Q: What does r²SCAN give for Sc$_5$Sb$_4$Se in Immm, No. 71?
A: The modulus of rigidity (G) is 45 GPa and the Young's modulus is 111 GPa.

Q: What does r²SCAN give for scheelite-type CaMoO$_4$?
A: The modulus of rigidity (G) is 41 GPa and the Young's modulus is 105 GPa.
Experimentally, it has a shear modulus of 40 GPa and a Young's modulus of 103 GPa.

Task: estimate the r²SCAN result for IrB$_3$ in P6$_3$/mmc, No. 194.
Answer: modulus of rigidity (G) 136 GPa and Young's modulus 354 GPa

Q: What does r²SCAN give for K$_2$MoO$_4$ in C2/m, No. 12?
A: The modulus of rigidity (G) is 11 GPa and the Young's modulus is 29 GPa.

Q: What does r2SCAN+rVV10 give for Ba$_3$Cd$_2$Bi$_2$Sb$_2$ in C2/m, No. 12?
A: The modulus of rigidity (G) is 20 GPa and the Young's modulus is 50 GPa.

Q: What does r²SCAN give for B11 TiAg?
A: The modulus of rigidity (G) is 47 GPa and the Young's modulus is 124 GPa.

Q: What does r2SCAN+U give for GaVF6 in R-3?
A: The modulus of rigidity (G) is 43 GPa and the Young's modulus is 93 GPa.

Q: What does r²SCAN give for TmTaB$_4$ in P6/mmm, No. 191?
A: The modulus of rigidity (G) is 237 GPa and the Young's modulus is 537 GPa.

Task: estimate the r2SCAN+U result for SrCrF$_4$ in I4/mcm, No. 140.
Answer: modulus of rigidity (G) 30 GPa and Young's modulus 79 GPa

Task: estimate the r2SCAN+rVV10 result for Y$_3$AuO in Cmcm, No. 63.
Answer: modulus of rigidity (G) 45 GPa and Young's modulus 116 GPa

Q: What does r2SCAN+rVV10 give for spinel CuIn$_5$S$_8$?
A: The modulus of rigidity (G) is 29 GPa and the Young's modulus is 77 GPa.

Q: What does r²SCAN give for Hf2SnN MAX phase in P63/mmc?
A: The modulus of rigidity (G) is 84 GPa and the Young's modulus is 216 GPa.

Task: estimate the r²SCAN result for Cd$_2$MnTe$_3$ in Imm2, No. 44.
Answer: modulus of rigidity (G) 14 GPa and Young's modulus 37 GPa

Q: What does r²SCAN give for BeHgGe$_2$P$_4$ in I-4, No. 82?
A: The modulus of rigidity (G) is 53 GPa and the Young's modulus is 131 GPa.

Task: estimate the r2SCAN+U result for fresnoite-type Tl$_2$V$_3$O$_8$.
Answer: modulus of rigidity (G) 17 GPa and Young's modulus 46 GPa

Q: What does r²SCAN give for Hf$_4$NbN$_4$ in I4/m, No. 87?
A: The modulus of rigidity (G) is 152 GPa and the Young's modulus is 380 GPa.